DFT results

[PBE+D3] wurtzite InP (space group P63mc), (10-10) surface, 3.6 Å film: ionization potential = 5.31 eV [measured: InP (phase not stated): ionisation energy 5.69 eV (photothreshold)]
[PBEsol+U] SnTiO₄ (space group No. 31), (100) surface plane, slab thickness = 9.2 Å: ionization potential = 6.19 eV
[GGA-PBE] ZnHgSTe (space group R3m), (11-20) surface, 4.3 Å film: ionization potential = 5.55 eV
[GGA-PBE] BiSbTe₃, freestanding sheet: ionization potential = 5.21 eV
[revPBE] C-type Lu₂Si₂O₇, (110) surface plane, slab thickness = 5.3 Å: ionization potential = 6.10 eV
[GGA-PBEsol] MgCdSe2 (space group P3m1), (11-20) surface, 8.6 Å film: ionization potential = 6.11 eV
[PBE0@PBE] SnGeN₂ (space group No. 46), (010) surface plane, slab thickness = 11.7 Å: ionization potential = 5.12 eV
[GGA-PBEsol] AlIn₂Cu₃O₆ (space group No. 12), (100) surface plane, slab thickness = 10.1 Å: ionization potential = 4.99 eV
[rev-vdW-DF2] SnPb₃O₄ (space group No. 25), freestanding sheet, 1-layer (remark: doubtful): ionization potential = 5.04 eV
[r2SCAN+D3(BJ)] HfSSe (space group C2/m), sheet, 3 layers: ionization potential = 6.15 eV
[GGA-PBEsol] CdMgS₂, (112̄0)-oriented film, around 8 Å thick, {110} surface in the parent cubic setting, substitutional Te on the outermost S sites: ionization potential = 5.08 eV
[HSE06@PBE] AgP2BiSe6 (space group R-3), sheet, 1 layer (remark: doubtful): ionization potential = 6.26 eV